{"compound": "gaseous SiHF2", "system": "name: difluorosilyl radical", "method": "binary-encounter-Bethe (BEB) theory on G0W0 levels//ωB97X-D3(BJ)", "remark": "not checked against measurements", "electron energy at the peak of the ionization cross section [eV]": 95}
{"compound": "gaseous InMe2(O2CH)", "system": "name: (formato)dimethylindium", "method": "binary-encounter-Bethe (BEB) theory on G0W0 levels//ωB97X-D3(BJ)", "remark": "not checked against measurements", "electron energy at the peak of the ionization cross section [eV]": 82}
{"compound": "gaseous InHMe2", "system": "name: hydridodimethylindium", "method": "binary-encounter-Bethe (BEB) theory on G0W0 levels//ωB97X-D3(BJ)", "remark": "not checked against measurements", "electron energy at the peak of the ionization cross section [eV]": 72}
{"compound": "gaseous BiF2", "system": "name: bismuth difluoride", "method": "binary-encounter-Bethe (BEB) theory on G0W0 levels//ωB97X-D3(BJ)", "remark": "not checked against measurements", "electron energy at the peak of the ionization cross section [eV]": 86}
{"compound": "gaseous AlCl3(AsH3)", "system": "name: (arsine)trichloroaluminium", "method": "binary-encounter-Bethe (BEB) theory on G0W0 levels//ωB97X-D3(BJ)", "remark": "not checked against measurements", "electron energy at the peak of the ionization cross section [eV]": 64}
{"compound": "gaseous Si(OMe)3", "system": "name: trimethoxosilicon", "method": "binary-encounter-Bethe (BEB) theory on G0W0 levels//ωB97X-D3(BJ)", "remark": "not checked against measurements", "electron energy at the peak of the ionization cross section [eV]": 80}